First-principles data

Compound, Symmetry, Method, CIELAB lightness L*, a* coordinate in CIELAB color space, Color parameter b*, CIELAB chroma
LaPd2Bi2, P21/m, r2SCAN+rVV10, 76, -2, 3, 4
AlMg5, "P-62m, hexagonal", r2SCAN, 96, 0.00, 0.00, 0.00
InGa5Al, P4/mmm, r2SCAN, 95, 0.00, 0.00, 0.00
Al4Sr3, "Cmcm, orthorhombic", r2SCAN, 80, 2, 4, 5
IrTi3C, "Imma, orthorhombic", r2SCAN, 74, 3, 3, 4
ZnPt3Ca3, "Cmcm, orthorhombic", r2SCAN, 73, 3, 7, 8
lanthanum monogermanide, "Cmcm, orthorhombic", r2SCAN, 72, 3, 0.00, 3
SnNiMg14, "P-6m2, hexagonal", r2SCAN, 93, -1, -1, 1
CuMgAs2, "Fmmm, orthorhombic", r2SCAN, 67, 2, 1, 2
In3Au5, "Cmcm, orthorhombic", r2SCAN, 91, 0.00, 1, 1
PtPdNb6, "Pm-3, cubic", r2SCAN, 85, -2, -1, 2
Ga4Cu2La3, "C2/m, monoclinic", r2SCAN, 76, -1, 0.00, 1
WTi2P2, "P4/mbm, tetragonal", r2SCAN, 79, 2, 9, 9
Sr2CuAu4Al3, P-4m2, r2SCAN, 87, 0.00, 7, 7
YPdAl3, Pnma, r2SCAN, 77, 2, 3, 4
SrIr4Si3, P4/mmm, r2SCAN, 73, -2, -3, 4
Ir4Ni3W2, "C2/m, monoclinic", r2SCAN, 81, 1, -2, 2
Ga3Pt, "Cmcm, orthorhombic", r2SCAN, 82, 1, -2, 2
Al3Ir2La2, "C2/m, monoclinic", r2SCAN, 74, 4, 2, 4
Bi4Zr3Hf, "Pmmn, orthorhombic", r2SCAN+rVV10, 77, -1, 1, 1
AuPtPdY, "Pmmm, orthorhombic", r2SCAN, 81, -1, 0.00, 1
MnVB4, "P6/mmm, hexagonal", r2SCAN, 77, 1, 0.00, 1
Zr4InN3, "P63/mmc, hexagonal", r2SCAN, 84, -5, 6, 8
In2PdY5, "Pbam, orthorhombic", r2SCAN, 76, 3, 11, 11
ZnRh4Ti5, "P4/mmm, tetragonal", r2SCAN, 71, 6, -1, 6
Rh3Ni3Ta2, "Pmmm, orthorhombic", r2SCAN, 83, -2, 1, 2
Ni3CaP2, "C2/m, monoclinic", r2SCAN, 75, 0.00, 6, 6
PdIr5, "Cmmm, orthorhombic", r2SCAN, 90, 1, 1, 2
PtRhRu4, "C2/m, monoclinic", r2SCAN, 91, 0.00, 0.00, 1
ZnAu3Ca2Ge4, "P-4m2, tetragonal", r2SCAN, 73, 3, -3, 4
AgPt3Y4, "R-3m, rhombohedral", r2SCAN, 70, 5, 12, 13
AlNbTiC, "P-6m2, hexagonal", r2SCAN, 72, 4, -3, 5